DFT results

According to r²SCAN, Li₃Ti₄O₉ (lithium titanium oxide) (Pm) (ISPIN = 1) has an E_f of -3.00 eV per atom.
At the r²SCAN level, RuSb (ruthenium antimonide) (P6₃/mmc) shows an E_f of -0.09 eV per atom.
At the r²SCAN level, Na2HgO2 (I4/mmm) shows an E_f of -1.22 eV per atom.
According to r²SCAN+rVV10, PbAl₂Te₄ (lead aluminum telluride) (Cccm) has an E_f of -0.51 eV per atom.
According to GGA-PBE, Cs3GdCl6 (P21/c) has an E_f of -2.21 eV per atom.
According to r²SCAN, the Ta-Zn compound TaZn (Pm3̄m) has an E_f of 0.18 eV per atom.
At the r²SCAN level, Ra₂ScNbO₆ (radium scandium niobium oxide) (Amm2) shows an E_f of -3.28 eV per atom.
According to r²SCAN+rVV10, Sr₂AuSb (strontium gold antimonide) (Fm3̄m) has an E_f of -1.05 eV per atom.
At the r²SCAN+U level, SrMn(PO4)2 (C2/c) shows an E_f of -2.62 eV per atom.
According to r²SCAN, Sc2Mn3Ge (Ama2) has an E_f of -0.37 eV per atom.
According to GGA-PBE, PuSi₂Te₂Zr₂ (I4/mmm) has an E_f of -0.80 eV per atom.
At the r²SCAN level, HfIrAl (P-62m) shows an E_f of -1.00 eV per atom.